Computed values

## Na2Si2O5 in non-crystalline form, one triplet O2 molecule, at one cell's bottleneck, in a ring of 4 Na, 2 Si and 6 O atoms, centred 1.42 Å from the nearest atom of the undisturbed glass, closest contact O to O 2.56 Å
transition-state theory on r2SCAN+rVV10 results
remark: not checked against measurements; a learned potential made the glass; bonds of the glass change; the search can miss sites where the gas takes an electron or reacts; uncertain by an order of magnitude or more; a real film may be far more permeable
log10 of that cell's dilute-gas permeability in mol/(m s Pa) at 25 °C: -28.8
log10 of that cell's dilute-gas permeability in mol/(m s Pa) at 200 °C: -23.7
log10 of that cell's dilute-gas permeability in mol/(m s Pa) at 400 °C: -21.0

## BPSG with an atomic ratio B:P:Si = 3:2:14 (modeled as Si28B6P4O75), one N2 molecule, at one cell's bottleneck, in a ring of 5 Si, 3 B, 2 P and 10 O atoms, centred 1.99 Å from the nearest atom of the undisturbed glass, closest contact N to B 2.56 Å
transition-state theory on r2SCAN+rVV10 results
remark: not checked against measurements; the glass is a bond-switching model; uncertain by an order of magnitude or more; a real film may be far more permeable
log10 of that cell's dilute-gas permeability in mol/(m s Pa) at 25 °C: -31.4
log10 of that cell's dilute-gas permeability in mol/(m s Pa) at 200 °C: -25.3
log10 of that cell's dilute-gas permeability in mol/(m s Pa) at 400 °C: -22.1
log10 of that cell's dilute-gas permeability in mol/(m s Pa) at 900 °C: -18.8

## WO3 in non-crystalline form, one N2 molecule
transition-state theory on rev-vdW-DF2 on r2SCAN+rVV10 geometries results
remark: not checked against measurements; a learned potential made the glass; its cells are open ones, with large voids; uncertain by an order of magnitude or more; a real film may be far more permeable; in some cells the gas only turns or shifts at the saddle, or a lower path may be missing, or the top is approximate, as no saddle converged, or what the saddle joins is unconfirmed, or the barrier is only a lower bound for its path
decadic logarithm of the gas permeability coefficient in mol/(m s Pa), low-concentration limit, 25 °C, median of 3 model cells: -11.3
decadic logarithm of the gas permeability coefficient in mol/(m s Pa), low-concentration limit, 200 °C, median of 3 model cells: -11.8
decadic logarithm of the gas permeability coefficient in mol/(m s Pa), low-concentration limit, 400 °C, median of 3 model cells: -12.0

## amorphous MgSiO3, one H2O molecule
transition-state theory on PBE0-D3(BJ) on r2SCAN+rVV10 geometries results
remark: not checked against measurements; a learned potential made the glass; for the intact gas, which may also react with the glass; uncertain by an order of magnitude or more; a real film may be far more permeable; in some cells a lower path may be missing, or one of the path's saddles is unconfirmed, so the barrier may be too low, or the gas reacts beyond the saddle, or the top is approximate, as no saddle converged
decadic logarithm of the gas permeability coefficient in mol/(m s Pa), low-concentration limit, 200 °C, median of 5 model cells: -30.4
decadic logarithm of the gas permeability coefficient in mol/(m s Pa), low-concentration limit, 400 °C, median of 5 model cells: -26.0
decadic logarithm of the gas permeability coefficient in mol/(m s Pa), low-concentration limit, 900 °C, median of 5 model cells: -21.5

## HfAl2O5 in non-crystalline form, one Kr atom, at one cell's bottleneck, in a ring of 4 Al, 2 Hf and 6 O atoms, centred 1.14 Å from the nearest atom of the undisturbed glass, closest contact Kr to O 2.47 Å
transition-state theory on r2SCAN+rVV10 results
remark: not checked against measurements; a learned potential made the glass; bonds of the glass change; one of the path's saddles is unconfirmed, so the barrier may be too low; a lower path may be missing; uncertain by an order of magnitude or more; a real film may be far more permeable
log10 of that cell's dilute-gas permeability in mol/(m s Pa) at 25 °C: -131.9
log10 of that cell's dilute-gas permeability in mol/(m s Pa) at 200 °C: -88.5
log10 of that cell's dilute-gas permeability in mol/(m s Pa) at 400 °C: -66.6

## amorphous SiO_x (x = 1.5) in a supercell of composition Si44O66, one triplet O2 molecule, at one cell's bottleneck, in a ring of 7 Si and 5 O atoms, centred 1.99 Å from the nearest atom of the undisturbed glass, closest contact O to O 2.43 Å
transition-state theory on r2SCAN+rVV10 results
remark: not checked against measurements; the glass is a bond-switching model; the search can miss sites where the gas takes an electron or reacts; uncertain by an order of magnitude or more; a real film may be far more permeable
log10 of that cell's dilute-gas permeability in mol/(m s Pa) at 25 °C: -32.1
log10 of that cell's dilute-gas permeability in mol/(m s Pa) at 200 °C: -26.0
log10 of that cell's dilute-gas permeability in mol/(m s Pa) at 400 °C: -22.8
log10 of that cell's dilute-gas permeability in mol/(m s Pa) at 900 °C: -19.4

## LaAlO3 in non-crystalline form, one Ne atom, at one cell's bottleneck, in a ring of 1 Al, 3 La and 4 O atoms, centred 1.68 Å from the nearest atom of the undisturbed glass, closest contact Ne to O 2.40 Å
transition-state theory on r2SCAN+rVV10 results
remark: not checked against measurements; a learned potential made the glass; bonds of the glass change; uncertain by an order of magnitude or more; a real film may be far more permeable
log10 of that cell's dilute-gas permeability in mol/(m s Pa) at 25 °C: -40.6
log10 of that cell's dilute-gas permeability in mol/(m s Pa) at 200 °C: -30.7
log10 of that cell's dilute-gas permeability in mol/(m s Pa) at 400 °C: -25.7